* MgPd2PtO6 (space group Cmmm): r²SCAN K/μ 2.71, longitudinal elastic wave velocity (v_l) 6.07 km s⁻¹, speed of sound (transverse waves) 3.02 km s⁻¹, average sound speed v_avg 3.38 km s⁻¹, Θ_D 452 K, theoretical minimum κ_L 1.4 W m⁻¹ K⁻¹
* Rb4Ag2SbAs (space group Amm2): r²SCAN+rVV10 energy separation between the two highest valence bands 0.14 eV